Co-Ni-Al compound CoNiAl₂ in No. 10, biaxially strained by -1.5% in the (010) plane by DFT-PBEsol => first-shell Al bond distance (max.) 2.732 angstrom, strain perpendicular to the (010) plane 1.378 %